First-principles data

HfZn2 (space group P-3m1) was studied in r²SCAN, where its resistivity times mean free path, ρλ (along c) equals 26.67 10⁻¹⁶ Ω m².
Within GGA-PBEsol, IrAl (space group P3m1) (on the lattice of NiAl) is found to have a resistivity times mean free path, ρλ (along c) of 16.47 10⁻¹⁶ Ω m².
Within r2SCAN+rVV10, LaPtIn3 (space group I4mm) is found to have a resistivity times mean free path, ρλ (along c) of 18.30 10⁻¹⁶ Ω m².
ScHf2Ir3 (space group P4/mmm) was studied in r²SCAN, where its resistivity times mean free path, ρλ (along c) equals 7.252 10⁻¹⁶ Ω m².
LaYSbC2 (space group I4mm) (on the lattice of LaYSbO2) was studied in GGA-PBEsol, where its resistivity times mean free path, ρλ (along c) equals 15.83 10⁻¹⁶ Ω m².
Within GGA-PBEsol, BaAu2B2 (space group I4/mmm) (on the lattice of BaRh2B2) is found to have a resistivity times mean free path, ρλ (along c) of 23.70 10⁻¹⁶ Ω m².
Within GGA-PBEsol, Al5Zn (space group P-6m2) is found to have a resistivity times mean free path, ρλ (along c) of 5.978 10⁻¹⁶ Ω m².
Within r²SCAN, SrAlZn2Si2 (space group P-3m1) (on the lattice of SrMgZn2Si2) is found to have a resistivity times mean free path, ρλ (along c) of 71.45 10⁻¹⁶ Ω m².
Mg2Zr3Cu (space group P4/mmm) was studied in r²SCAN, where its resistivity times mean free path, ρλ (along c) equals 47.66 10⁻¹⁶ Ω m².
Within GGA-PBEsol, PtGe (space group P4/nmm) is found to have a resistivity times mean free path, ρλ (along c) of 20.73 10⁻¹⁶ Ω m².
NbRuIr (space group P63/mmc) was studied in r²SCAN, where its resistivity times mean free path, ρλ (along c) equals 12.41 10⁻¹⁶ Ω m².
Cd5Ag (space group P-6m2) was studied in GGA-PBEsol, where its resistivity times mean free path, ρλ (along c) equals 15.80 10⁻¹⁶ Ω m², its Poisson's ratio (Hill average) equals 0.373, its longitudinal speed of sound in a polycrystal equals 3.226 km/s, its transverse speed of sound in a polycrystal equals 1.452 km/s and its elastic Debye temperature equals 180.5 K.
Within GGA-PBEsol, Ru2Pt (space group P63/mmc) is found to have a resistivity times mean free path, ρλ (along c) of 5.458 10⁻¹⁶ Ω m².
Within r²SCAN, Y3IrAg2 (space group P-3m1) is found to have a resistivity times mean free path, ρλ (along c) of 12.67 10⁻¹⁶ Ω m².
hcp Au (space group P63/mmc) was studied in r²SCAN, where its resistivity times mean free path, ρλ (along c) equals 8.936 10⁻¹⁶ Ω m².
SrCd2Si2 (space group I4/mmm) was studied in r²SCAN, where its resistivity times mean free path, ρλ (along c) equals 40.34 10⁻¹⁶ Ω m².
Within r²SCAN, Au2SbTe (space group P-6m2) is found to have a resistivity times mean free path, ρλ (along c) of 9.610 10⁻¹⁶ Ω m².
Within GGA-PBEsol, LaRu2As2 (space group I4/mmm) is found to have a resistivity times mean free path, ρλ (along c) of 9.329 10⁻¹⁶ Ω m².
AuIn2 (space group P4/mmm) was studied in GGA-PBEsol, where its resistivity times mean free path, ρλ (along c) equals 12.74 10⁻¹⁶ Ω m².
Within r²SCAN, SrCaRu2Ge2 (space group P4mm) is found to have a resistivity times mean free path, ρλ (along c) of 154.0 10⁻¹⁶ Ω m².
Ga3Sb2 (space group P-3m1) was studied in GGA-PBEsol, where its resistivity times mean free path, ρλ (along c) equals 17.85 10⁻¹⁶ Ω m².
Within GGA-PBEsol, NiIr5 (space group P-6m2) (on the lattice of NiCu5) is found to have a resistivity times mean free path, ρλ (along c) of 4.657 10⁻¹⁶ Ω m².
MgYLa2O (space group P4/mmm) was studied in r²SCAN, where its resistivity times mean free path, ρλ (along c) equals 14.71 10⁻¹⁶ Ω m².
Within r²SCAN, BaCaLa2Ir (space group P4/mmm) is found to have a resistivity times mean free path, ρλ (along c) of 23.72 10⁻¹⁶ Ω m².
MoN (space group P-62m) was studied in GGA-PBEsol, where its resistivity times mean free path, ρλ (along c) equals 7.867 10⁻¹⁶ Ω m².
Cd2AuZn3 (space group R-3m) was studied in r²SCAN, where its resistivity times mean free path, ρλ (along c) equals 16.58 10⁻¹⁶ Ω m².
BaRh2Ga (space group R-3m) was studied in r²SCAN, where its resistivity times mean free path, ρλ (along c) equals 74.10 10⁻¹⁶ Ω m².
La2Ag2SiZn (space group P3m1) was studied in r²SCAN, where its resistivity times mean free path, ρλ (along c) equals 14.41 10⁻¹⁶ Ω m².
Within r²SCAN, BaMgCu2Si2 (space group P-3m1) (remark: doubtful: two programs disagree under PBEsol) is found to have a resistivity times mean free path, ρλ (along c) of 19.60 10⁻¹⁶ Ω m².
AgAuIn4 (space group P4/mmm) (on the lattice of NiAuIn4) was studied in r²SCAN, where its resistivity times mean free path, ρλ (along c) equals 10.16 10⁻¹⁶ Ω m².
Within r²SCAN, MgVPd2 (space group P4/mmm) is found to have a resistivity times mean free path, ρλ (along c) of 12.32 10⁻¹⁶ Ω m².
Within r²SCAN, Sr2CaMg3 (space group P4/mmm) is found to have a resistivity times mean free path, ρλ (along c) of 13.86 10⁻¹⁶ Ω m².